First-principles data

- MoO2Cl2 on the Si(100)-(2×1):H surface, one H on every dimer atom, molecular adsorbate, areal density 0.85 nm⁻²: HSE06-D3//r2SCAN+rVV10 (remark: not checked against measurements; at best metastable, as a reacted form is lower in r2SCAN+rVV10) adsorption energy (negative if bound) -0.65 eV
- α-cristobalite SiO2(101) (4.9 single silanols per nm²) with adsorbed CH3, molecular adsorbate, areal density 0.61 nm⁻²: r2SCAN+rVV10 (remark: this method missed its lab check) adsorption energy (negative if bound) -0.23 eV
- HBr on the bare InP(110) surface, molecular adsorbate, areal density 0.68 nm⁻²: r2SCAN+rVV10 (remark: this method missed its lab check; at best metastable, as a reacted form is lower in r2SCAN+rVV10) adsorption energy (negative if bound) -0.43 eV
- CF adsorbed on bare W(110), coverage 0.88 per nm², intact: rev-vdW-DF2 (remark: the same calculation in r2SCAN+rVV10 missed its lab check) adsorption energy (negative if bound) -5.60 eV
- surface-bound Al(CH3CH(CH2)CH3)Cl2 on Al3Sc (111), Al/Sc-terminated: optB88-vdW//rev-vdW-DF2 (remark: the same calculation in rev-vdW-DF2 missed its lab check) adsorption energy E_ads (negative = bound) -1.98 eV, ΔE_form (ref. Al(s), CH4(g), HCl(g), H2(g)) -1.84 eV
- SiBr4(ads) on surface-fluorinated α-phase Al2O3(0001) with 15.3 bridging F per 100 Å², molecular adsorbate, areal density 0.73 nm⁻²: r2SCAN+rVV10 (remark: not checked against measurements) adsorption energy (negative if bound) -0.37 eV
- MoOI adsorbed on Mo(110): r2SCAN+rVV10//rev-vdW-DF2 (remark: the same calculation in rev-vdW-DF2 missed its lab check) adsorption energy E_ads (negative = bound) -6.62 eV, ΔE_form (ref. Mo(s), HI(g), H2O(g), H2(g)) -3.39 eV
- HfCp(NMe2)3 adsorbed on β-Si3N4(0001) with 6.0 NH2 and 6.0 NH per nm², coverage 0.67 per nm², intact: HSE06-D3//r2SCAN+rVV10 (remark: not checked against measurements) adsorption energy (negative if bound) -0.86 eV
- ZrCp(NMe2)3 adsorbed on a free monolayer of h-BN, molecular adsorbate, areal density 0.74 nm⁻²: ωB97M-V//r2SCAN+rVV10 (remark: not checked against measurements) adsorption energy (negative if bound) -0.83 eV
- AlH3(N(CH3)3) adsorbed on Ir(111) precovered with 11.6 F per nm², slab cell with a surface area of 1.03 nm²: r2SCAN+rVV10//rev-vdW-DF2 (remark: the same calculation in rev-vdW-DF2 missed its lab check on clean surfaces; it may split as it lands) adsorption energy E_ads (negative = bound) -7.57 eV
- O adatom on hydroxylated monoclinic ZrO2(-111) with 4.5 bridging OH per nm², 0.75/nm² coverage: ωB97M-V//r2SCAN+rVV10 (remark: not checked against measurements; a bond of the surface opens) adsorption energy (negative if bound) -2.52 eV, adsorption energy relative to ½ O2 0.16 eV
- Cu(hfac)2 adsorbed on Al-terminated θ-CuAl2(001) precovered with 2.7 CH3 per nm², 1.83 nm² cell, hfac: hexafluoroacetylacetonate: RPBE//rev-vdW-DF2 (remark: the same calculation in rev-vdW-DF2 missed its lab check on clean surfaces; the surface itself rearranges; it may split as it lands) adsorption energy E_ads (negative = bound) -2.60 eV, E_ads − E_ads(clean surface), positive if weaker 0.68 eV
- MoOCl4/t-MoSi2(112) (Si-terminated): RPBE//rev-vdW-DF2 (remark: the same calculation in rev-vdW-DF2 missed its lab check; the surface itself rearranges) adsorption energy E_ads (negative = bound) -1.55 eV, ΔE_form (ref. Mo(s), HCl(g), H2O(g), H2(g)) -2.23 eV
- N2 adsorbed on Si-terminated TiSi(210) (axes b < c < a): optB88-vdW//rev-vdW-DF2 (remark: the same calculation in rev-vdW-DF2 missed its lab check) adsorption energy E_ads (negative = bound) -0.71 eV, formation energy referenced to gas-phase NH3 and H2 0.84 eV
- OH adsorbed on hydroxylated monoclinic HfO2(001), with 7.6 bridging OH per nm², molecular adsorbate, areal density 0.95 nm⁻²: rev-vdW-DF2//r2SCAN+rVV10 (remark: not checked against measurements) adsorption energy (negative if bound) -1.63 eV
- Ru(C2H5)Cp(CO)2 adsorbed on Ru(0001) precovered with 7.5 H per nm², 1.59 nm² cell: optB88-vdW//rev-vdW-DF2 (remark: the same calculation in rev-vdW-DF2 missed its lab check on clean surfaces) adsorption energy E_ads (negative = bound) -2.44 eV, E_ads − E_ads(clean surface), positive if weaker 0.20 eV
- NH2 precursor or reactant on an unpassivated cubic TaN (100) surface, distorted, molecular adsorbate, areal density 0.65 nm⁻²: r2SCAN+rVV10 (remark: this method missed its lab check; the thin slab distorts; the surface is metastable, as it has a lower form) adsorption energy (negative if bound) -3.73 eV
- adsorbed H2O on fluorinated bixbyite-phase Y2O3(111) with an F density of 9.3 nm⁻², molecular adsorbate, areal density 0.52 nm⁻²: HSE06-D3//r2SCAN+rVV10 (remark: not checked against measurements; one of several forms of this termination) adsorption energy (negative if bound) -0.82 eV
- adsorbed NO on Co/Si-terminated CoSi2(110): rev-vdW-DF2 (remark: this method missed its lab check) adsorption energy E_ads (negative = bound) -2.17 eV, formation energy relative to NH3(g), H2O(g) and H2(g) 2.05 eV
- GaEt3 adsorbed on bare anatase TiO2(101), molecular adsorbate, areal density 0.86 nm⁻²: ωB97M-V//r2SCAN+rVV10 (remark: not checked against measurements) adsorption energy (negative if bound) -1.42 eV
- Si(nPr)(OMe)3 adsorbed on 4H-SiC(0001), with one OH on each top Si atom, molecular adsorbate, areal density 0.56 nm⁻²: RPBE-D3//r2SCAN+rVV10 (remark: not checked against measurements; an idealized termination) adsorption energy (negative if bound) -0.70 eV
- ZnMe2 adsorbed on bare bixbyite In2O3(111), molecular adsorbate, areal density 0.56 nm⁻²: rev-vdW-DF2//r2SCAN+rVV10 (remark: not checked against measurements; at best metastable, as a reacted form is lower in r2SCAN+rVV10) adsorption energy (negative if bound) -0.79 eV
- CF4 adsorbate on hexagonal La2O3(0001) bearing 10.0 OH per nm² from hydroxylation, molecular adsorbate, areal density 0.83 nm⁻²: HSE06-D3//r2SCAN+rVV10 (remark: not checked against measurements; one of several forms of this termination; the surface is metastable, as it has a lower form) adsorption energy (negative if bound) -0.21 eV
- SiMe3(NMe2) adsorbed on Ge(100)-(2×1), with one H on each dimer atom, molecular adsorbate, areal density 0.78 nm⁻²: RPBE-D3//r2SCAN+rVV10 (remark: not checked against measurements) adsorption energy (negative if bound) -0.45 eV
- imidazole adsorbed on TiN(111), with a full layer of NH in the places of the next N, molecular adsorbate, areal density 1.08 nm⁻²: r2SCAN+rVV10 (remark: not checked against measurements; an idealized termination) adsorption energy (negative if bound) -0.45 eV
- InMe3 adsorbed on AlN(0001), with NH2 on three in four of the top Al atoms and NH3 on the rest, coverage 1.00 per nm², intact: HSE06-D3//r2SCAN+rVV10 (remark: not checked against measurements; the slab has an unscreened polarization field) adsorption energy (negative if bound) -0.92 eV
- tBuCOOH adsorbed on amorphous Si2N2O with 1.7 NH2, 3.4 OH and 3.4 NH per nm², coverage 0.85 per nm², intact: rev-vdW-DF2//r2SCAN+rVV10 (remark: not checked against measurements; one small patch, and a learned potential made the glass; the surface is metastable, as it has a lower form) adsorption energy (negative if bound) -1.05 eV
- EtSH adsorbed on Si0.5Ge0.5(100), with OH on each dimer's Si and H on its Ge, on alternate sides of the row, molecular adsorbate, areal density 0.82 nm⁻²: rev-vdW-DF2//r2SCAN+rVV10 (remark: not checked against measurements; one random arrangement of the alloy) adsorption energy (negative if bound) -0.55 eV
- Ti(OiPr)4 adsorbed on bare Co(0001), molecular adsorbate, areal density 0.68 nm⁻²: r2SCAN+rVV10 (remark: this method missed its lab check) adsorption energy (negative if bound) -2.39 eV